DFT results

CsTiO6Cl (P312), (0001) biaxial strain, ε∥ = +2.4%, ε⊥ = 0 by r²SCAN => calculated bandgap energy 1.51 eV